At the DFT (PBEsol) level, monoclinic In3Ga3Sb2As4 in #8 shows a formation enthalpy of -0.16 eV/atom.